Sr2Ir4InGe3 (C222), Si substituting for Ge (4-fold site), 1 in 9 by PET-OMAD-S (machine-learned potential) → ΔE_sub -0.33 eV
Ni2 Si2 Zr1 (#139), Sb-on-Si substitution, site fraction 1/10 by r²SCAN+SOC (remark: doubtful: it includes the strain energy of another functional's geometry) → ΔE_sub 1.72 eV
ordered Ge0.5Si0.5O2 (#82), Ga-on-Ge substitution, site fraction 1/5 by DFT (PBEsol) → ΔE_sub 2.29 eV
In1 Sb1 (#156), Re-on-In substitution, site fraction 1/18 by MACE-MPA-0 (machine-learned potential) → ΔE_sub 3.08 eV
wurtzite CdSe, Hg-on-Cd substitution, site fraction 1/18 by r2SCAN meta-GGA → ΔE_sub 1.06 eV
ordered Hg0.25Zn0.75S0.75Te0.25 (#156), Se-on-S substitution (next to 3 Hg and 1 Zn), site fraction 1/12 by GAM → ΔE_sub 0.09 eV
As1 La4 S2 Sn1 (#10), Pb-on-As substitution, site fraction 1/4 by N12 (remark: doubtful: it includes the strain energy of another functional's geometry) → ΔE_sub 2.39 eV
rhombohedral LaGaO3 (R-3c), Nd substituting for La, 1 in 6 by DFT (PBEsol) → ΔE_sub 0.49 eV
Ge1 O8 Zr3 (#42), S-on-O substitution (3-fold site), site fraction 1/16 by HSE06 hybrid DFT → ΔE_sub 4.89 eV
Cr1 O4 Pd1 (#109), vanadium-on-Cr substitution, site fraction 1/4 by DFT (PBEsol) → ΔE_sub -1.63 eV
Nb3Te (Pm-3n), Cd substituting for Nb, 1 in 24 by PET-OMat-S (machine-learned potential) → ΔE_sub 1.76 eV
Au5 Cr3 (#65), Mo-on-Cr substitution (next to 8 Au and 4 Cr), site fraction 1/12 by r2SCAN meta-GGA (remark: not the ground state; doubtful) → ΔE_sub 0.64 eV
Te5 Zr1 (#63), Pd-on-Zr substitution, site fraction 1/6 by r2SCAN meta-GGA (remark: doubtful: it includes the strain energy of another functional's geometry) → ΔE_sub 3.87 eV
Fe1 Si1 (#221), Cu-on-Si substitution, site fraction 1/16 by r2SCAN meta-GGA → ΔE_sub 0.99 eV
Hf1 Sn1 Zr1 (#129), Ga-on-Sn substitution, site fraction 1/8 by PET-MAD-S 1.6 (machine-learned potential) → ΔE_sub 0.14 eV
CsLiHgTe2 (I-4m2), Sb substituting for Hg, 1 in 5 by DFT (PBEsol) → ΔE_sub 1.53 eV
SrPdSi (P213), Pt substituting for Pd, 1 in 16 by DFT (PBEsol) → ΔE_sub -0.66 eV
ordered Mg0.5Cd0.5S0.5Se0.5 (#156), As-on-S substitution (next to 3 Cd and 1 Mg), site fraction 1/8 by PET-OMat-S (machine-learned potential) → ΔE_sub 2.12 eV
Ba1 Sb2 Sn1 Zn1 (#9), Se-on-Sb substitution (8-fold site), site fraction 1/12 by optPBE-vdW (remark: doubtful: it includes the strain energy of another functional's geometry) → ΔE_sub -0.65 eV
CsCl-type CsAu, Zn-on-Au substitution, site fraction 1/16 by PET-MAD-S 1.6 (machine-learned potential) → ΔE_sub 1.10 eV
Mg1 O4 V2 (#141), Ta-on-vanadium substitution, site fraction 1/8 by DFT (PBEsol) (remark: doubtful) → ΔE_sub -0.23 eV
Cu2ZnSnSe4 (I-42m), Sc substituting for Sn, 1 in 4 by HSE06 hybrid DFT (remark: doubtful: it includes the strain energy of another functional's geometry) → ΔE_sub -2.26 eV
α-Ti3C2Si, Al-on-Ti substitution (6-fold site), site fraction 1/24 by DFT-LDA (remark: doubtful: it includes the strain energy of another functional's geometry) → ΔE_sub 3.04 eV
B20 NiSi (P213), Cd substituting for Ni, 1 in 16 by DFT (PBEsol) → ΔE_sub 4.12 eV